Simulation summary

crystal; symmetry; method; remark; formation energy [eV atom⁻¹]
ordered CdSe0.25Te0.75; I-42m, tetragonal; r2SCAN meta-GGA; -; -0.60
PtRu3SiGe3; Pm; SevenNet-l3i5 (machine-learned potential); -; -0.40
TeMoO6; P21/m, monoclinic; DFT (PBE); doubtful: it includes the strain energy of another functional's geometry; -0.94
AuMn2NiO4; Pmmm; DFT-LDA; doubtful; -0.83